Computed values

Q: What does DFT-PBEsol give for a selenium dopant on a phosphorus site in MoP (molybdenum phosphide) [P3m1, No. 156] (1/18 substitution)?
A: The substitutional energy is 1.44 eV.

Q: What does EAM (force field) give for a neutral vacancy in hexagonal close-packed Ru (36 atoms per supercell, pure elements as reference)?
A: The defect formation enthalpy ΔHf is 2.18 eV.

Q: What does DFT-PBEsol give for the (0001) surface of corundum-type In2O3 [R-3c] (4.9 Å film)?
A: The ionization potential (IP) is 5.64 eV.
In the lab, In2O3 (Ia-3) shows an ionisation energy of 8.15 eV.

Task: estimate the PBE+U result for As substituting for S (site 1 of 6) in CdZnS2 [P3m1] (5.56% As) (remark: doubtful: the moment doesn't fit the electron count, so bands are partly filled on this k-mesh).
Answer: total magnetization of the cell 0.751 μ_B and largest on-site spin moment 0.159 μ_B

Task: estimate the HSE06@PBE result for an oxygen dopant on a fluorine site (10-fold site) in NaYF4 (sodium yttrium fluoride) [R-3m, No. 166] (6.25% O substitution).
Answer: calculated largest energy gap near the Fermi level 4.859 eV, calculated energy of the lowest unoccupied state relative to the highest occupied state 3.391 eV, total magnetization of the cell 1 μ_B and largest on-site spin moment 0.467 μ_B

Task: estimate the DFT-PBE result for a germanium dopant on a gallium site in Pt-Hg-Ga-Pb compound PtHg2GaPb2 [R-3m, No. 166] (1/4 substitution) (remark: doubtful).
Answer: substitutional energy 0.47 eV

Q: What does GFN1-xTB (tight binding) give for a neutral missing carbon atom in wurtzite SiC (36-site supercell)?
A: The calculated largest energy gap near the Fermi level is 1.125 eV and the calculated energy of the lowest unoccupied state relative to the highest occupied state is 0.108 eV.
Experiment gives undoped SiC (2H, P63mc) a band gap of 3.2 eV.

Q: What does DFT-PBEsol give for Zn substituting for Ni in Fe2Ni [Immm] (1 in 9)?
A: The length of lattice vector a is 2.509 Å, the b lattice parameter is 3.408 Å, the unit cell dimension c is 7.803 Å, the average bond length at the dopant site (12 nearest neighbors) is 2.525 Å and the lattice volume change on a per-atom basis is 0.551 %.